DFT results

We ran GGA-PBEsol on hexagonal In1 O3 Sc1 [P6₃/mmc, #194] (remark: doubtful) and found that its hole mass (harmonic mean over directions) is 0.691 m_e.
We ran GLLB-SC on monoclinic Ge3 O8 Sn5 [Cm, #8] (under an applied pressure of 1 GPa) and found that its hole mass (harmonic mean over directions) is 1.073 m_e.
We ran GGA-PBE on monoclinic Ge1 O4 Zr1 [P2₁/m, #11] (ε_[010] = +1%, uniaxial) (remark: doubtful) and found that its hole mass (harmonic mean over directions) is 2.952 m_e.
We ran AM05 on tetragonal As1 H1 Li4 [I4₁/a, #88] (ε_[001] = -2.25%, uniaxial) and found that its hole mass (harmonic mean over directions) is 1.025 m_e, its energy relative to the unstrained cell is 1.689 meV/atom and its uniaxial stress, positive in tension is -1.350 GPa.